Simulation summary

fully quasi-harmonic phonons in HSE06 (with r2SCAN's k-mesh correction) run on K4Zn3F10 [I4/mmm, tetragonal] finished: mean linear thermal expansivity at T = 300 K from fully quasi-harmonic HSE06 phonons = 24.5 10⁻⁶/K
fully quasi-harmonic phonons in HSE06 (with r2SCAN's k-mesh correction) run on CuNbO3 [R3c] finished: mean linear thermal expansivity at T = 300 K from fully quasi-harmonic HSE06 phonons = 2.6 10⁻⁶/K